Simulation summary

interstitial N in a stack of monoclinic HfO2(010) between Mo(110) electrodes with 5.6 more O per nm², in m-HfO2, 10.3 Å from the electrode surface plane at interface 2, areal density 9.4×10¹³ cm⁻² | r²SCAN (remark: one site in one model) | defect charge state in electronic equilibrium with the electrode: -1 e | electrons donated by the defect to the electrode (Bader): -0.37 | nitrogen Bader charge: -0.94 e | nearest-neighbor distance of the N atom, to O: 1.510 Å